With DFT-r2SCAN, we obtain for ordered Mg₀.₅Zn₁.₅Ir (Cmmm) a reflectance (450 nm) of 45 %, a reflectance (550 nm) of 56 %, a reflectance (633 nm) of 55 % and a reflectance (650 nm) of 56 %.
With DFT-r2SCAN, we obtain for N₃Sc₁₀Sn₄ (I4/mmm) a reflectance (450 nm) of 38 %, a reflectance (550 nm) of 40 %, a reflectance (633 nm) of 43 % and a reflectance (650 nm) of 43 %.
With DFT-r2SCAN, we obtain for AlNbNi₆ (P6̄m2) a reflectance (450 nm) of 60 %, a reflectance (550 nm) of 61 %, a reflectance (633 nm) of 64 % and a reflectance (650 nm) of 64 %.
Calculations on Sc5NiRh4 (P4/mmm) with DFT-r2SCAN yield a reflectance (450 nm) of 30 %, a reflectance (550 nm) of 41 %, a reflectance (633 nm) of 57 % and a reflectance (650 nm) of 58 %.
With DFT-r2SCAN, we obtain for Ca₃Ge₂In₃Ir (P6̄2m) a reflectance (450 nm) of 50 %, a reflectance (550 nm) of 52 %, a reflectance (633 nm) of 49 % and a reflectance (650 nm) of 49 %.
Calculations on ordered Mg₁.₅Zn₀.₅Ga (Ibam) with DFT-r2SCAN yield a reflectance (450 nm) of 78 %, a reflectance (550 nm) of 75 %, a reflectance (633 nm) of 67 % and a reflectance (650 nm) of 66 %.
Calculations on Al₁₂Ni (Im3̄) with DFT-r2SCAN yield a reflectance (450 nm) of 82 %, a reflectance (550 nm) of 84 %, a reflectance (633 nm) of 84 % and a reflectance (650 nm) of 84 %.
With DFT-r2SCAN, we obtain for CaLaAuGa (F-43m) a reflectance (450 nm) of 62 %, a reflectance (550 nm) of 63 %, a reflectance (633 nm) of 61 % and a reflectance (650 nm) of 60 %.